Computed values

When the reaction InCp → In* + C5H5* (InCp = (cyclopentadienyl)indium) at a full inhibitor layer of (dimethylamino)trimethylsilane (bound by SiMe3(NMe2) → SiC5H14N* + ½ H2; 2.0 per nm²) on bare molybdenum(110) (surface cell area 1.54 nm², p = 10 Pa) is calculated with transition-state theory on optB88-vdW//r2SCAN+rVV10 (remark: not checked against measurements; a higher saddle may lie on the way; from a constrained structure, not a true saddle; the inhibitors move aside, over an unknown barrier; the top may be a constrained point on the way into the layer; with estimated vibrations), the log10 of net reaction events per site per second at 150 °C, disregarding competing reactions is -3.1, the log10 of net reaction events per site per second at 250 °C, disregarding competing reactions is -2.5 and the log10 of net reaction events per site per second at 350 °C, disregarding competing reactions is -2.1.
When the reaction C6H13S* + H2 → HexSH + H* at a full inhibitor layer of hexanethiol (bound by HexSH → C6H13S* + ½ H2; 5.6 per nm²) on bare TiN(100) (1.78 nm² cell, gas at 10 Pa) is calculated with transition-state theory on rev-vdW-DF2//r2SCAN+rVV10 (remark: r2SCAN+rVV10 missed its lab check on layers' densities and losses; a higher saddle may lie on the way; with estimated vibrations), the log10 of net reaction events per site per second at 150 °C, disregarding competing reactions is -16.1, the log10 of net reaction events per site per second at 250 °C, disregarding competing reactions is -11.2, the log10 of net reaction events per site per second at 350 °C, disregarding competing reactions is -7.9 and the log10 of net reaction events per site per second at 450 °C, disregarding competing reactions is -5.7.
When the reaction Cl* + HfCp(NMe2)3 → NMe2* + Hf(C5H5)Cl(NMe2)2 (HfCp(NMe2)3 = (cyclopentadienyl)tris(dimethylamido)hafnium) on Si(100)-(2×1):Cl with one Cl per dimer atom (surface cell area 1.18 nm², p = 10 Pa) is calculated with transition-state theory on optB88-vdW//r2SCAN+rVV10 (remark: r2SCAN+rVV10 missed its lab check on sticking probabilities; a lower path may exist; an electron probably moves on adsorption), the log10 of net reaction events per site per second at 150 °C, disregarding competing reactions is -10.1, the log10 of net reaction events per site per second at 250 °C, disregarding competing reactions is -8.9, the log10 of net reaction events per site per second at 350 °C, disregarding competing reactions is -8.2 and the log10 of net reaction events per site per second at 450 °C, disregarding competing reactions is -7.7.
We ran transition-state theory on r2SCAN+rVV10 on the reaction HfCl4 → HfCl3* + Cl* at a full inhibitor layer of aniline (bound by aniline → C6H6N* + ½ H2; 3.4 per nm²) on W-terminated WC(0001), bare (surface cell area 0.88 nm², p = 10 Pa) (remark: not checked against measurements; the inhibitors move aside, over an unknown barrier; the layer has a lower form; with estimated vibrations) and found that its log10 of net reaction events per site per second at 150 °C, disregarding competing reactions is -4.0, its log10 of net reaction events per site per second at 250 °C, disregarding competing reactions is -3.4 and its log10 of net reaction events per site per second at 350 °C, disregarding competing reactions is -2.9.
When the reaction Ru(EtCp)2 → Ru(EtCp)* + EtCp* (Ru(EtCp)2 = bis(ethylcyclopentadienyl)ruthenium) on bare Rh(111) (0.99 nm² cell, gas at 10 Pa) is calculated with transition-state theory on optB88-vdW//r2SCAN+rVV10 (remark: r2SCAN+rVV10 missed its lab check on sticking probabilities; a higher saddle may lie on the way; crowded by its periodic images; its electronic state is in doubt; r2SCAN+rVV10's magnetism here may be an artefact; the adsorbed molecule has a nearly broken bond), the log10 of net reaction events per site per second at 150 °C, disregarding competing reactions is 4.2, the log10 of net reaction events per site per second at 250 °C, disregarding competing reactions is 4.1, the log10 of net reaction events per site per second at 350 °C, disregarding competing reactions is 4.1 and the log10 of net reaction events per site per second at 450 °C, disregarding competing reactions is 4.0.
We ran transition-state theory on ωB97M-V//r2SCAN+rVV10 on the reaction Ru(tmm)(CO)3 → Ru(tmm)(CO)2* + CO (Ru(tmm)(CO)3 = tricarbonyl(trimethylenemethane)ruthenium) on bare amorphous Al2O3 substrate (surface cell area 1.11 nm², p = 10 Pa) (remark: r2SCAN+rVV10 missed its lab check on sticking probabilities; one patch of a glass that a learned potential made; the adsorbed molecule has a nearly broken bond) and found that its log10 of net reaction events per site per second at 150 °C, disregarding competing reactions is 0.7, its log10 of net reaction events per site per second at 250 °C, disregarding competing reactions is 1.6, its log10 of net reaction events per site per second at 350 °C, disregarding competing reactions is 1.4 and its log10 of net reaction events per site per second at 450 °C, disregarding competing reactions is 1.3.
When the reaction Ru(tmm)(CO)3 → Ru(tmm)(CO)2* + CO (Ru(tmm)(CO)3 = tricarbonyl(trimethylenemethane)ruthenium) at a full inhibitor layer of butylphosphonic acid (bound by BuPO3H2 + OH* → PC4H10O3* + H2O; 3.4 per nm²) on amorphous MoO3 with 4.1 OH per nm² (a model of molybdenum's native oxide) (1.46 nm² cell, gas at 10 Pa) is calculated with transition-state theory on r2SCAN+rVV10 (remark: not checked against measurements; a structure isn't fully relaxed; from a constrained structure, not a true saddle; one patch of a glass that a learned potential made; with estimated vibrations), the log10 of net reaction events per site per second at 150 °C, disregarding competing reactions is -21.3, the log10 of net reaction events per site per second at 250 °C, disregarding competing reactions is -17.2 and the log10 of net reaction events per site per second at 350 °C, disregarding competing reactions is -14.3.
When the reaction [C4H10O3Si]H* + HfCl4 → [C4H10O3Si]HfCl3* + HCl at a full inhibitor layer of butyltrihydroxysilane (bound by Si(nBu)(OH)3 + OH* → SiC4H11O3* + H2O; 4.2 per nm²), less one molecule per cell, on a-HfO2 with an OH site density of 6.7 sites/nm² (surface cell area 1.19 nm², p = 10 Pa) is calculated with transition-state theory on rev-vdW-DF2//r2SCAN+rVV10 (remark: not checked against measurements; an unconfirmed saddle; one patch of a glass that a learned potential made; the reference layer relaxed to a lower form; with estimated vibrations), the log10 of net reaction events per site per second at 150 °C, disregarding competing reactions is -0.7, the log10 of net reaction events per site per second at 250 °C, disregarding competing reactions is 1.6 and the log10 of net reaction events per site per second at 350 °C, disregarding competing reactions is 1.6.
We ran transition-state theory on rev-vdW-DF2//r2SCAN+rVV10 on the reaction [C6H5S]* + Hf(NMe2)4 → NMe2* + [C6H5S]Hf(NMe2)3* (Hf(NMe2)4 = tetrakis(dimethylamido)hafnium) at a full inhibitor layer of benzenethiol (bound by PhSH → C6H5S* + ½ H2; 1.9 per nm²) on bare ruthenium(0001) (surface cell area 1.57 nm², p = 10 Pa) (remark: not checked against measurements; from a constrained structure, not a true saddle; the product can fall back, so it assumes a further step that takes 1 s; with estimated vibrations) and found that its log10 of net reaction events per site per second at 150 °C, disregarding competing reactions is -20.1, its log10 of net reaction events per site per second at 250 °C, disregarding competing reactions is -20.1 and its log10 of net reaction events per site per second at 350 °C, disregarding competing reactions is -20.1.
We ran transition-state theory on r2SCAN+rVV10 on the reaction MoCl5 → MoCl4* + Cl* on Ge(100)-(2×1), with one H on each dimer atom (1.28 nm² cell, gas at 10 Pa) (remark: this method missed its lab check on sticking probabilities; a lower path may exist; an electron probably moves on adsorption; the product can fall back, so it assumes a further step that takes 1 s; with estimated vibrations) and found that its log10 of net reaction events per site per second at 150 °C, disregarding competing reactions is -2.6, its log10 of net reaction events per site per second at 250 °C, disregarding competing reactions is -4.1, its log10 of net reaction events per site per second at 350 °C, disregarding competing reactions is -5.5 and its log10 of net reaction events per site per second at 450 °C, disregarding competing reactions is -6.5.
When the reaction O-H* + Ru(EtCp)2 → O-Ru(EtCp)* + EtCpH (Ru(EtCp)2 = bis(ethylcyclopentadienyl)ruthenium) at a full inhibitor layer of aniline (bound by aniline + OH* → C6H6N* + H2O; 3.8 per nm²), less one molecule per cell, on non-crystalline RuO2 skin on Ru(0001) carrying 3.8 OH groups per nm² (native oxide of ruthenium, modelled) (surface cell area 1.57 nm², p = 10 Pa) is calculated with transition-state theory on optB88-vdW//r2SCAN+rVV10 (remark: not checked against measurements; its electronic state is in doubt; one patch of a glass that a learned potential made; with estimated vibrations), the log10 of net reaction events per site per second at 150 °C, disregarding competing reactions is -13.5, the log10 of net reaction events per site per second at 250 °C, disregarding competing reactions is -9.0 and the log10 of net reaction events per site per second at 350 °C, disregarding competing reactions is -7.6.
We ran transition-state theory on optB88-vdW//r2SCAN+rVV10 on the reaction Mo(CO)6 → Mo(CO)5* + CO* at a full inhibitor layer of aniline (bound by aniline → C6H6N* + ½ H2; 2.7 per nm²), less one molecule per cell, on bare tungsten(110) (surface cell area 1.48 nm², p = 10 Pa) (remark: not checked against measurements; an upper limit; other bonds change too; with estimated vibrations) and found that its log10 of net reaction events per site per second at 150 °C, disregarding competing reactions is 4.2, its log10 of net reaction events per site per second at 250 °C, disregarding competing reactions is 4.2 and its log10 of net reaction events per site per second at 350 °C, disregarding competing reactions is 4.1.